Calculations on the reaction Hf(hfac)2* + Cl* + Hhfac(g) → Hf(hfac)3* + HCl(g) at a top Hf atom (originally bonded to 4 O and 3 Cl) on chlorinated m-HfO2(-111) with 9.2 Cl/nm² (1.31 nm² cell) with rev-vdW-DF2//r2SCAN+rVV10 (remark: not checked against measurements; a state may be metastable; crowded by its periodic images; includes the strain of a crowded layer; may include a rearrangement of the surface) yield a ΔE_rxn for the ligand-uptake step of -0.29 eV. With r2SCAN+rVV10, we obtain for Pca2₁ ZrO2 with an uncompensated oxygen-vacancy concentration of 3.12% of the O sublattice ((111) film at +2% biaxial strain, Zr32O62 cell) an effective coordination number around Zr of 6.4, an average bond length of Zr of 2.152 Å, an effective coordination number around O of 3.4 and an average bond length of O of 2.152 Å. Calculations on the mean line of the regular Hf atoms inside the amorphous HfO2 in a stack of amorphous HfO2 on amorphous Al2O3 with PBEsol on HSE06 geometries (remark: one small model of the interface; the frozen core made Hf's shifts 21% too large in test molecules) yield a σ(ΔEB) over atoms for Hf 4f (initial state) of 0.24 eV. With rev-vdW-DF2, we obtain for MoCl2 on Mo(321) (remark: some starts fell apart, so it may be short-lived) a nearest-neighbour distance from adsorbate Mo to surface Mo of 2.40 Å, a minimum adsorbate–surface Cl–Mo distance of 2.52 Å and a largest Mo-Cl bond length inside the adsorbate of 2.63 Å.